CaBi2O4 in #166
functional: r²SCAN+rVV10
electric field gradient V_zz at Ca: 3.34 ×10²¹ V/m²
asymmetry parameter η of the Ca EFG tensor: 0.00
magnitude of the Ca quadrupole coupling constant: 3.30 MHz
highest zero-field quadrupole resonance frequency of the Ca nuclei: 0.706 MHz
electric field gradient V_zz at Bi: -92.9 ×10²¹ V/m²
asymmetry parameter η of the Bi EFG tensor: 0.00

YNiCu2 in #63
functional: r2SCAN meta-GGA
imaginary part of the interband dielectric function at 0.5 eV: 80
imaginary part of the interband dielectric function at 0.75 eV: 50
imaginary part of the interband dielectric function at 1 eV: 40
imaginary part of the interband dielectric function at 1.25 eV: 30
imaginary part of the interband dielectric function at 1.5 eV: 23
imaginary part of the interband dielectric function at 2 eV: 20